Simulation summary

| Crystal | Symmetry | System | Theory | Remark | Result |
|---|---|---|---|---|---|
| W(OH)(ads) → W(ads) + OH(ads) on W(110) | - | - | optB88-vdW//rev-vdW-DF2 | this method puts whole depositions too far uphill | reaction energy (each species adsorbed separately) 0.15 eV |
| α-quartz SiO2 | - | complex formed by substitutional B on the Si site and substitutional Ge on the Si site, charge +1, spin 1, about C1 symmetry, nucleus: Ge with 4 O at 1.71 to 1.79 Å, part of the defect, 3.55 Å from the atom with the most spin | DD-PBE0 on HSE06 geometries | HSE06, which gave the structure, may spread the hole too far; the isotropic part lacks core polarization | isotropic ⁷³Ge hyperfine coupling a 2.52 MHz; axial ⁷³Ge hyperfine coupling b (A∥ = a + 2b) -0.24 MHz |
| boron at the Σ9 (221)[1-10] symmetric tilt grain boundary in fcc rhodium | - | solute coverage of one atom per 0.87 nm² | r2SCAN meta-GGA | only its sign was checked against measurements; the host has moments that may be an artifact | Rice-Wang change in the work of separation per solute atom (negative if embrittling) (solute at its most stable site on either fracture surface) 0.46 eV; change in the work of separation per area (solute at its most stable site on either fracture surface) 0.09 J/m² |
| gas-phase dissociation Ta(NEt2)⁻ → Ta⁻ + NEt2 | - | - | ωB97M-V//ωB97X-D3(BJ) | not checked against measurements; an atom's spin-orbit lowering may be too small | dissociation energy at 0 K 3.76 eV |
| polar orthorhombic (Pca21) HfO2 with Ce on 12.5% of the cation sites | - | (001) film at +2% biaxial strain, one quasi-random Hf28Ce4O64 cell, single domain, axis 1 the long one and 3 along the polarization as counted from fluorite | GGA-PBEsol | not checked against measurements | piezoelectric constant e33 -2.19 C/m²; piezoelectric constant e31 -2.82 C/m²; piezoelectric constant e32 -1.72 C/m²; piezoelectric constant e15 -0.50 C/m²; piezoelectric constant e24 0.47 C/m² |
| Rb + Zr system (two neutral atoms in free space) | - | head-on approach along the lowest potential curve found, at the stated c.m. energy | scalar-relativistic LDA | not checked against measurements | distance of closest approach (at 1 eV) 2.190 Å; distance of closest approach (at 3 eV) 2.009 Å; distance of closest approach (at 10 eV) 1.751 Å; distance of closest approach (at 30 eV) 1.481 Å; distance of closest approach (at 100 eV) 1.172 Å; distance of closest approach (at 300 eV) 0.900 Å |
| AbC AcB-stacked antiparallel bilayer PtSe2 | - | stacking order: bottom → top, anions: uppercase, doping: symmetric dual gate, carrier temperature: 300 K, geometry: fixed, step: top vacuum − bottom vacuum, each extrapolated to midway between the outermost atoms | rev-vdW-DF2 | the same calculation in r2SCAN+rVV10 missed its lab check | electrostatic potential step with 3×10¹³ holes per cm² 81.7 mV; electrostatic potential step with 1×10¹³ holes per cm² 83.6 mV; electrostatic potential step with 0.3×10¹³ holes per cm² 84.4 mV; electrostatic potential step with no carriers 84.7 mV; electrostatic potential step with 0.3×10¹³ electrons per cm² 83.7 mV; electrostatic potential step with 1×10¹³ electrons per cm² 81.3 mV |
| monoclinic HfO2 | P21/c, monoclinic | substitutional Ru on the Hf site, charge +1, spin 3/2, about C1 symmetry, nucleus: O with 1 Ru at 2.06 Å and 3 Hf at 2.20 to 2.43 Å, 2.06 Å from the atom with the most spin | HSE06 hybrid DFT | - | isotropic ¹⁷O hyperfine coupling a -4.01 MHz; axial ¹⁷O hyperfine coupling b (A∥ = a + 2b) 3.16 MHz; quadrupole coupling eQVzz/h of ¹⁷O -3.81 MHz; field-gradient asymmetry η 0.29; net spin on the atom (in its Voronoi cell) 0.095 electrons; net s spin on the atom (in its PAW sphere) 0.002 electrons |
| acid–base equilibrium [CoF(H2O)5]²⁺ ⇌ H⁺ + [CoF(OH)(H2O)4]⁺ in aqueous medium | - | - | ωB97M-V/SMD//B3LYP-D4 with no outer waters and a literature proton hydration energy | this method missed its lab check; the method's mean absolute error on like measurements is 4.1 log units | pKa at 25 °C -4.3; standard Gibbs energy of reaction at 25 °C -24.4 kJ/mol |
| reaction SiCl3N(CH3)2* → N(CH3)2* + SiCl3* on Si/Ti-terminated C54-TiSi2(131) (axes a < b < c) | - | - | optB88-vdW//rev-vdW-DF2 | the same calculation in rev-vdW-DF2 missed its lab check; only an estimate, as no saddle converged; further bonds break past the saddle | activation barrier from the adsorbed reactant 0.93 eV; energy of the transition state relative to the gas-phase reactant -0.38 eV |
| aqueous cleavage of the Si-H bond of Si(OSiH3)3-H (a cluster model of silicon's native oxide) by acid hydrolysis with H3O⁺ | - | 3 added explicit waters, c(etchant) = 1 mol/L, along the associative path | LC-ωPBE-D3(BJ)/SMD//B3LYP-D4 | this method missed its lab check; probably too high, as the hydronium must stay beside the bond | Gibbs energy barrier at 25 °C (largest rise from the reactants or any minimum reached first) 140.8 kJ/mol; log10 of the Eyring rate per bond in s⁻¹ (25 °C, 1 mol/L of etchant) -11.9 |
| D513 Cu2Al3(11-20) with one adsorbed C atom per cell | - | 142 Å² surface cell | LAK + Boltzmann transport | the same calculation in r2SCAN missed its lab check on pure metals; a wider cell would probably scatter more | diffuseness 1 - p of electron scattering (share of drift momentum lost, 0 if specular) 0.674; added resistivity times thickness per surface of a thick film (averaged over current directions) 19.16 μΩ cm nm; added resistivity times thickness per surface of a thick film (current along [0001]) 22.85 μΩ cm nm; added resistivity times thickness per surface of a thick film (current along [1-100]) 15.45 μΩ cm nm; diffuse-scattering cross-section per defect 49.8 Å²; rise in resistivity times thickness over the clean surface's, scaled to one defect per nm² 14.16 μΩ cm nm |